Q: What does optB88-vdW give for neutral Y_i in CaYPd6 [#187] (24-atom cell, from the pure elements) (remark: doubtful: it includes the strain energy of another functional's geometry)?
A: The formation energy is 2.42 eV.